First-principles data

formula; space group; functional; remark; result; measured
SrB2C2; I4/mcm; GAM; doubtful; "mean electronic relative permittivity 12.18; long-wavelength refractive index (mean over directions) 3.490"; -
Li3PS2O2; Fmm2, #42; DFT-PBEsol; -; "mean electronic relative permittivity 3.700; long-wavelength refractive index (mean over directions) 1.924"; -
Al2B5N7; R3m, #160; AM05; -; "mean electronic relative permittivity 4.833; long-wavelength refractive index (mean over directions) 2.199"; -
SrPbZr3O8; Cm, #8; DFT-PBEsol; -; "mean electronic relative permittivity 4.501; long-wavelength refractive index (mean over directions) 2.122"; -
Sr2YSbO6; R-3, #148; HLE16; -; "mean electronic relative permittivity 3.502; long-wavelength refractive index (mean over directions) 1.871; birefringence (extraordinary less ordinary index) -0.026"; -
SrZn2P2; I4/mmm, #139; PBEsol+U; doubtful; "mean electronic relative permittivity 12.16; long-wavelength refractive index (mean over directions) 3.487"; -
Ag2Al2S3Te; C2, #5; DFT-PBEsol; -; "mean electronic relative permittivity 6.937; long-wavelength refractive index (mean over directions) 2.634"; -
BaSrSnGeN4; I-4, #82; DFT-PBEsol; -; "mean electronic relative permittivity 6.494; long-wavelength refractive index (mean over directions) 2.548"; -
Pb4TeSO10; Cm, #8; DFT-PBEsol; -; "mean electronic relative permittivity 4.627; long-wavelength refractive index (mean over directions) 2.151"; -
CsAuZnSe2; Cmme, #67; r2SCAN+D4; -; "mean electronic relative permittivity 5.424; long-wavelength refractive index (mean over directions) 2.329"; -
ScInAl2N4; R-3m; r2SCAN+D3(BJ); -; "mean electronic relative permittivity 6.811; long-wavelength refractive index (mean over directions) 2.610"; -
MgSnPAs; Cc; DFT-PBEsol; doubtful; "mean electronic relative permittivity 10.73; long-wavelength refractive index (mean over directions) 3.276"; -
InGaAl3Sb5; Cm, #8; DFT-PBEsol; doubtful; "mean electronic relative permittivity 14.65; long-wavelength refractive index (mean over directions) 3.828"; -
NaAgAl2Se4; I-4, #82; EV93; -; "mean electronic relative permittivity 5.231; long-wavelength refractive index (mean over directions) 2.287; birefringence (extraordinary less ordinary index) -0.064"; -
RbKZrCl6; I-4; DFT-r2SCAN; -; "mean electronic relative permittivity 2.798; long-wavelength refractive index (mean over directions) 1.673; birefringence (extraordinary less ordinary index) -0.003"; -
Cd2Si2As3P; C2, #5; DFT-r2SCAN; -; "mean electronic relative permittivity 10.90; long-wavelength refractive index (mean over directions) 3.301"; -
CdSnO3; P21/m; SG4; doubtful; "mean electronic relative permittivity 4.463; long-wavelength refractive index (mean over directions) 2.112"; -
SnPbTi2O6; I4mm, #107; DFT-PBEsol; -; "mean electronic relative permittivity 6.925; onset of strong absorption (10 per μm) 2.524 eV; reflectance at 589 nm 26.31 %; refractive index at 589 nm 3.105; extinction coefficient at 589 nm 0.038; refractive index at 193 nm 2.466"; -
Sc2AlInN4; Pm; DFT-PBEsol; -; "mean electronic relative permittivity 6.278; long-wavelength refractive index (mean over directions) 2.506"; -
K2NaGaH6; Fm-3m, #225; SG4; -; "mean electronic relative permittivity 3.770; long-wavelength refractive index (mean over directions) 1.942; birefringence (extraordinary less ordinary index) 0.000"; -
CoPTe; P213, #198; DFT-PBEsol; doubtful; "mean electronic relative permittivity 30.28; long-wavelength refractive index (mean over directions) 5.503"; -
RbNaCuP; P21/m; DFT-PBEsol; doubtful; "mean electronic relative permittivity 7.920; long-wavelength refractive index (mean over directions) 2.814"; -
RbLi2SbBr6; R-3, #148; DFT (LDA); -; "mean electronic relative permittivity 3.520; long-wavelength refractive index (mean over directions) 1.876; birefringence (extraordinary less ordinary index) -0.275"; -
LiCd2GaSe4; I-42m; DFT-PBEsol; -; "mean electronic relative permittivity 6.678; long-wavelength refractive index (mean over directions) 2.584"; -
YAlNb2O8; C2; HLE16; -; "mean electronic relative permittivity 5.289; long-wavelength refractive index (mean over directions) 2.300"; -
CsLiCuAgBr4; C2; EV93; -; "mean electronic relative permittivity 2.902; long-wavelength refractive index (mean over directions) 1.704"; -
calcite-type ScBO3; R-3c, #167; DFT-PBEsol; -; "mean electronic relative permittivity 3.945; long-wavelength refractive index (mean over directions) 1.986; birefringence (extraordinary less ordinary index) -0.093"; refractive index 1.872 (calcite type, in the basal plane)
Ta4Pt4AlIn3; P-43m, #215; DFT-PBEsol; doubtful; "mean electronic relative permittivity 21.80; long-wavelength refractive index (mean over directions) 4.669"; -
Sc2GaAlAs4; Amm2, #38; DFT-PBEsol; doubtful; "mean electronic relative permittivity 10.83; long-wavelength refractive index (mean over directions) 3.291"; -
Zr4Rh4SbAs3; P-43m, #215; DFT-PBEsol; -; "mean electronic relative permittivity 16.80; long-wavelength refractive index (mean over directions) 4.099; birefringence (extraordinary less ordinary index) 0.000"; -
Zn4STe3; I-42m, #121; DFT-PBEsol; doubtful; "mean electronic relative permittivity 8.435; long-wavelength refractive index (mean over directions) 2.904"; -
BeZnTeS; Cm, #8; DFT-PBEsol; -; "mean electronic relative permittivity 7.199; long-wavelength refractive index (mean over directions) 2.683"; -